First-principles data

formula; symmetry; system; theory; remark; result
K4SiGeSb4; I222; -; r2SCAN; -; electron effective mass 0.87 m₀
Ni₂W; #71; -; SevenNet-l3i5 (machine-learned potential); -; "Hill-averaged shear modulus GH 79.38 GPa; E_Hill 215.6 GPa; Poisson's ratio (Voigt–Reuss–Hill average) 0.358; longitudinal sound velocity vl (polycrystalline) 5.177 km s⁻¹; transverse sound velocity vt of the polycrystalline aggregate 2.435 km s⁻¹; elastic-constant Debye temperature TD 352.0 K"
MoS₃ (molybdenum trisulfide); #130; -; rev-vdW-DF2; -; V/N 24.1 A^3/atom
Ga4AlAs5; Imm2; -; GFN1-xTB (tight binding); -; V/N 23.6 A^3/atom
Sr2NiCuSb2; P-6m2; -2.4% biaxial strain in the (0001) plane; HSE06; -; lowest zone-center optical phonon frequency (negative if imaginary) 62.45 cm^-1
Re4CoNiSn6; Immm; -; SevenNet-0 (machine-learned potential); -; formation energy from the elements 0.17 eV atom⁻¹
MoHfN; #129; -; PET-MAD-S 1.6 (machine-learned potential); -; "elastic tensor component C44 144.6 GPa; Poisson's ratio (Voigt–Reuss–Hill average) 0.230; longitudinal sound velocity vl (polycrystalline) 6.034 km s⁻¹; transverse sound velocity vt of the polycrystalline aggregate 3.572 km s⁻¹; elastic-constant Debye temperature TD 499.1 K"
Al₃PN₂; #156; -; PET-OMAD-S (machine-learned potential); -; bulk modulus 136 GPa
NbSi₂C₃; #119; -; PET-OMAD-S (machine-learned potential); without LO-TO splitting; maximum zone-center phonon frequency (no LO-TO splitting) 789 cm^-1
AlAg₂BS₄; #82; -; PBEsol; -; formation energy from the elements -0.53 eV atom⁻¹
PdV₅; #65; -2.25% [001] uniaxial strain; SevenNet-l3i5 (machine-learned potential); -; V/N 13.7 A^3/atom
BiLuLi₂Te₄; #10; -; AM05; -; reciprocal of the direction-averaged inverse hole effective mass 0.267 m₀
orthorhombic barium disilicide; -; (010) in-plane biaxial strain of -0.8%; PBEsol; -; "strain energy Es 0.734 meV atom⁻¹; half-trace of the in-plane stress tensor (compression negative) -0.540 GPa"
ordered Mg₀.₅Cd₀.₅O; #160; -; r2SCAN; without LO-TO splitting; maximum zone-center phonon frequency (no LO-TO splitting) 577 cm^-1
AuNb₇; #123; -; GFN1-xTB (tight binding); -; "elastic tensor component C44 63.14 GPa; Poisson's ratio (Voigt–Reuss–Hill average) 0.348; longitudinal sound velocity vl (polycrystalline) 4.129 km s⁻¹; transverse sound velocity vt of the polycrystalline aggregate 1.994 km s⁻¹; elastic-constant Debye temperature TD 255.2 K"
MgCdHg2Se4; I-42m; -; PBE0; -; V/N 28.5 A^3/atom